crystal	case	theory	remark	Hirshfeld charge of the S atom (in the top atomic layer, without that site's H) [e]
hydrogen-terminated Si(001)-2×1 surface with an in-plane strain of −3.0%	neutral S atom on Si's site, 2.22 nm² surface cell	r²SCAN+rVV10	a carrier lies partly on the slab's underside; a state is metallic, and so sensitive to the k-mesh	-0.01